According to ωB97M-V/SMD//B3LYP-D4 with no outer waters, [Ga(C5H10NO2S)(H2O)4]2+ in water (octahedral, singlet, ligand bound by 1 amine N and 1 carboxyl O; ligand, in any protonation state: L-methioninate) has an intrinsic atomic orbital charge on Ga of 1.36 e, an intrinsic atomic orbital charge on the L-methioninate ligand of -0.24 e, a mean intrinsic atomic orbital charge per water ligand of 0.22 e and an intrinsic atomic orbital charge on the most positive H of 0.455 e.